DFT results

According to r2SCAN meta-GGA, PtCuAg$_{2}$ (space group P4mm, No. 99) has a plasma frequency ω$_{p}$ of 6.94 eV, a v$_{F}$,rms of 9.40 ×10⁵ m/s, a product of electrical resistivity ρ and carrier mean free path λ of 9.83 ×10⁻¹⁶ Ω m², a lowest Drude plasma frequency of 6.49 eV, a largest principal value of ω$_{p}$ of 7.15 eV and a ρλ product along the best axis of 8.87 ×10⁻¹⁶ Ω m². At the r2SCAN meta-GGA level, CuAgZn (space group P4/nmm, No. 129) shows a plasma frequency ω$_{p}$ of 8.47 eV, a v$_{F}$,rms of 12.4 ×10⁵ m/s, a product of electrical resistivity ρ and carrier mean free path λ of 8.69 ×10⁻¹⁶ Ω m², a lowest Drude plasma frequency of 7.56 eV, a largest principal value of ω$_{p}$ of 8.89 eV and a ρλ product along the best axis of 7.85 ×10⁻¹⁶ Ω m². At the r2SCAN meta-GGA level, Ba$_{4}$HfIr$_{3}$O$_{12}$ (space group R$\bar{3}$m, No. 166) shows a plasma frequency ω$_{p}$ of 0.95 eV, a v$_{F}$,rms of 1.26 ×10⁵ m/s, a product of electrical resistivity ρ and carrier mean free path λ of 71.9 ×10⁻¹⁶ Ω m², a lowest Drude plasma frequency of 0.86 eV, a largest principal value of ω$_{p}$ of 1.11 eV and a ρλ product along the best axis of 57.8 ×10⁻¹⁶ Ω m². At the r2SCAN meta-GGA level, Mg$_{3}$CuGa$_{2}$ (space group Pnma, No. 62) shows a plasma frequency ω$_{p}$ of 4.46 eV, a v$_{F}$,rms of 7.10 ×10⁵ m/s, a product of electrical resistivity ρ and carrier mean free path λ of 19.0 ×10⁻¹⁶ Ω m², a lowest Drude plasma frequency of 3.30 eV, a largest principal value of ω$_{p}$ of 5.73 eV and a ρλ product along the best axis of 12.2 ×10⁻¹⁶ Ω m². According to r2SCAN+rVV10, LaIrSb2 (space group Cmmm) has a plasma frequency ω$_{p}$ of 2.44 eV, a v$_{F}$,rms of 7.00 ×10⁵ m/s, a product of electrical resistivity ρ and carrier mean free path λ of 62.8 ×10⁻¹⁶ Ω m², a lowest Drude plasma frequency of 1.82 eV, a largest principal value of ω$_{p}$ of 3.25 eV and a ρλ product along the best axis of 37.2 ×10⁻¹⁶ Ω m². At the r2SCAN meta-GGA level, ScIr$_{3}$B$_{3}$ (space group P6$_{3}$/m, No. 176) shows a plasma frequency ω$_{p}$ of 4.08 eV, a v$_{F}$,rms of 4.80 ×10⁵ m/s, a product of electrical resistivity ρ and carrier mean free path λ of 14.9 ×10⁻¹⁶ Ω m², a lowest Drude plasma frequency of 2.04 eV, a largest principal value of ω$_{p}$ of 6.44 eV and a ρλ product along the best axis of 6.10 ×10⁻¹⁶ Ω m². At the r2SCAN+rVV10 level, CsTlPbBi2 (space group I-4m2) shows a plasma frequency ω$_{p}$ of 2.00 eV, a v$_{F}$,rms of 4.62 ×10⁵ m/s, a product of electrical resistivity ρ and carrier mean free path λ of 59.2 ×10⁻¹⁶ Ω m², a lowest Drude plasma frequency of 1.86 eV, a largest principal value of ω$_{p}$ of 2.27 eV and a ρλ product along the best axis of 45.7 ×10⁻¹⁶ Ω m². According to r2SCAN meta-GGA, CaMg$_{2}$Zn (space group Cmcm, No. 63) has a plasma frequency ω$_{p}$ of 5.03 eV, a v$_{F}$,rms of 6.82 ×10⁵ m/s, a product of electrical resistivity ρ and carrier mean free path λ of 14.5 ×10⁻¹⁶ Ω m², a lowest Drude plasma frequency of 4.40 eV, a largest principal value of ω$_{p}$ of 5.51 eV and a ρλ product along the best axis of 12.7 ×10⁻¹⁶ Ω m². According to r2SCAN+rVV10, YAg$_{2}$SnCl$_{8}$ (space group P2/m, No. 10) has a plasma frequency ω$_{p}$ of 1.51 eV, a v$_{F}$,rms of 2.93 ×10⁵ m/s, a product of electrical resistivity ρ and carrier mean free path λ of 65.2 ×10⁻¹⁶ Ω m², a lowest Drude plasma frequency of 0.58 eV, a largest principal value of ω$_{p}$ of 2.26 eV and a ρλ product along the best axis of 29.9 ×10⁻¹⁶ Ω m². At the r2SCAN meta-GGA level, EuIrGe2 (space group Cmcm) shows a plasma frequency ω$_{p}$ of 3.45 eV, a v$_{F}$,rms of 3.61 ×10⁵ m/s, a product of electrical resistivity ρ and carrier mean free path λ of 16.4 ×10⁻¹⁶ Ω m², a lowest Drude plasma frequency of 2.55 eV, a largest principal value of ω$_{p}$ of 4.65 eV and a ρλ product along the best axis of 9.57 ×10⁻¹⁶ Ω m². According to r2SCAN meta-GGA, SrMg$_{3}$Ga (space group P2$_{1}$/m, No. 11) has a plasma frequency ω$_{p}$ of 3.45 eV, a v$_{F}$,rms of 5.09 ×10⁵ m/s, a product of electrical resistivity ρ and carrier mean free path λ of 22.9 ×10⁻¹⁶ Ω m², a lowest Drude plasma frequency of 2.85 eV, a largest principal value of ω$_{p}$ of 4.14 eV and a ρλ product along the best axis of 17.6 ×10⁻¹⁶ Ω m². According to r2SCAN meta-GGA, Zr$_{4}$CoAu (space group P4/mcc, No. 124) has a plasma frequency ω$_{p}$ of 1.97 eV, a v$_{F}$,rms of 1.78 ×10⁵ m/s, a product of electrical resistivity ρ and carrier mean free path λ of 24.8 ×10⁻¹⁶ Ω m², a lowest Drude plasma frequency of 1.88 eV, a largest principal value of ω$_{p}$ of 2.15 eV and a ρλ product along the best axis of 21.6 ×10⁻¹⁶ Ω m².